Simulation summary

1. Cl-decorated O vacancy near the interface of amorphous Al2O3 on amorphous InGaZnO4, 0.2 angstroms inside the InGaZnO4 (amorphous) from interface 1: r2SCAN (remark: one site in one model; a lower structure may be missing; not checked against measurements) ΔE of the passivation reaction with Cl2 molecules as reference, EF = midgap of a-InGaZnO4 (ΔE < 0 exothermic) -0.84 eV, E_reaction (passivation by HCl, −1/2 H2) at EF = E_midgap of a-InGaZnO4, negative for exothermic 0.13 eV
2. an O vacancy with added Cl near the interface of amorphous SiO2 on amorphous InGaZnO4 (model 2), 1.2 Å into the amorphous InGaZnO4 from interface 1: HSE06 (remark: one site in one model; the defect moves or rebonds away from this site; a nearby site is lower; a lower structure may be missing; not checked against measurements) ΔE of the passivation reaction with Cl2 molecules as reference, EF = midgap of a-InGaZnO4 (ΔE < 0 exothermic) -0.47 eV, E_reaction (passivation by HCl, −1/2 H2) at EF = E_midgap of a-InGaZnO4, negative for exothermic 0.51 eV